Computed values

Compound, Symmetry, System, Theory, Remark, Result
Zr2InTe4, P-3m1, -, r2SCAN+rVV10, -, net magnetic moment 0.00 μB/atom
NiLiSb2(10-11), P-3m1, nonmagnetic calculation, r2SCAN meta-GGA, -, surface energy 0.70 J/m2
CdIr2Sm2, Immm, -, r2SCAN meta-GGA, 4f levels left out, calculated band gap 0.00 eV
HoRhO3, Pnma, (100) surface, r2SCAN meta-GGA, -, surface energy 1.89 J/m2